| Formula | Symmetry | Case | Theory | Remark | Result |
|---|---|---|---|---|---|
| InAl2As3 | P3m1 | - | PBE | - | computed smallest direct gap 0.872 eV |
| cubic indium(I) iodide | Pm-3m | - | HSE06@PBE | - | computed smallest direct gap 1.703 eV |
| monoclinic ordered SrHf0.5Zr0.5O3 | C2/m | - | r2SCAN | - | average electron effective mass 0.62 mₑ |
| cubic SrTiO3 | Pm-3m | -1.2% uniaxial strain along [110] | PBE | doubtful | directionally averaged hole effective mass (harmonic mean) 1.179 mₑ |
| cubic Al2NbNi | Fm-3m | - | PBEsol | - | average DOS within approximately ±0.2 eV of the Fermi level 0.982 states/eV per atom; Fermi-surface average of v_F 2.680 10⁵ m/s |
| orthorhombic Ag2CuSn | Pmm2 | - | PBEsol | - | lattice constant a 4.594 Å; unit-cell parameter b 5.900 Å; lattice parameter c 4.964 Å; density 9.824 g/cc; avg. NN distance r_NN 2.816 Å |
| HfZr3O8 | C2/m | - | r2SCAN | - | lattice constant a 11.91 Å; unit-cell parameter b 3.590 Å; lattice parameter c 6.218 Å; density 7.361 g/cc; avg. NN distance r_NN 2.189 Å; angle between the a and c axes of the conventional cell 100.0 ° |
| germanium telluride | - | freestanding sheet | PBE | - | mean 2D Young's modulus 37.95 N/m |